First-principles data

Formula; System; Theory; Remark; Result
P63mc phase of GaN incorporating 1.2×10²¹ Sc atoms per cm³ in place of 2.78% of its Ga atoms; regularly spaced neutral dopants, constrained to the pristine r2SCAN cell, no SO coupling; HSE06 on r2SCAN geometries; this method missed its lab check; calculated change in the gap between the host-like VBM and CBM on doping 0.106 eV
AlAs (F-43m) with C replacing 3.12% of the Al atoms (6.8×10²⁰ cm⁻³); regularly spaced neutral dopants, constrained to the pristine r2SCAN cell, no SO coupling; HSE06 on r2SCAN geometries; "not checked against measurements; other states lie between the host-like edges"; "calculated change in the gap between the host-like VBM and CBM on doping -0.030 eV; calculated gap between occupied and unoccupied bands of the doped supercell at the sampled k-points 0.041 eV"